Computed values

CrGa$_{4}$ (Im$\bar{3}$m) by rVV10 => density of states within about 0.4 eV of the Fermi level 0.148 states/eV per atom
yttrium palladium borocarbide (YPd$_{2}$B$_{2}$C) (I4/mmm) by PW91 => theoretical band gap 0.00 eV [measured: band gap 0 eV (a metal, no gap)]
WMoS3Se (P3m1), -1.5% uniaxial strain along [0001] by PET-OMat-S+D3(BJ) (machine-learned potential) => energy relative to the unstrained cell 0.784 meV/atom, uniaxial stress, positive in tension -0.971 GPa
Sn$_{2}$C$_{3}$Si$_{3}$ (R3m) by DFT-PBE => density of states within about 0.2 eV of the Fermi level 0.216 states/eV per atom
MnFeSSe, sheet, in-plane uniaxial ε = -1.2%, ⊥ shortest lattice translation by DFT-PBEsol (remark: doubtful) => work function 4.48 eV
CrMn2Si (Fm-3m) by DFT-r2SCAN => theoretical band gap 0.00 eV
LiTaF$_{3}$ (R$\bar{3}$) by LDA+U (remark: doubtful) => hole mass (harmonic mean over directions) 0.229 m_e
VTiSi$_{2}$ (Pmmm), using the HfTiSi$_{2}$ cell parameters by SCAN => density of states within about 0.2 eV of the Fermi level 0.795 states/eV per atom, mean Fermi velocity 3.368 10⁵ m/s
BiSbSe2Te, sheet, +2% biaxial strain in its plane by PET-OMat-S (machine-learned potential) (remark: without LO-TO splitting) => highest zone-center phonon 165 cm-1
strontium zirconium oxide (SrZrO$_{3}$) (Cmcm), ε$_{biax}$ = -2.25% in the (001) plane by DFT-PBEsol => lattice constant a 7.957 Å, lattice constant b 8.053 Å, lattice constant c 8.362 Å, density 5.625 g/cm³, mean distance to the nearest neighbour 2.164 Å, shortest distance from Sr to its first shell of neighbours 2.457 Å [measured: unstrained SrZrO3 (Pnma): density 5.52 g/cm³ (theoretical (X-ray) density, alternative report)]
HfTa2NbN4 (P2/m) by DFT-PBEsol (remark: doubtful) => mean distance from the Hf site to its 6 nearest neighbours 2.219 Å
CaSnPbCl$_{6}$ (P312), ε$_{biax}$ = -1.2% in the (0001) plane by DFT-PBE (remark: doubtful) => electron effective mass 0.58 m_e
TaO2 (Pa-3) by SevenNet-l3i5 (machine-learned potential) => longitudinal speed of sound in a polycrystal 4.964 km/s, transverse speed of sound in a polycrystal 1.517 km/s, elastic Debye temperature 231.6 K
Cu3Zn2 (R-3m), +1.5% biaxial strain in the (0001) plane by DFT-PBE (remark: doubtful) => density of states within about 0.2 eV of the Fermi level 0.363 states/eV per atom
Zr4GeO10 (R-3m) by SevenNet-l3i5 (machine-learned potential) => shear modulus (Hill average) 76.88 GPa, Young's modulus (Hill average) 207.3 GPa, elastic constant C11 318.9 GPa, elastic constant C12 167.7 GPa, elastic constant C13 195.2 GPa, elastic constant C33 295.6 GPa
Na2CuClBr2 (P3m1) by DFT-PBE => formation energy -1.18 eV/atom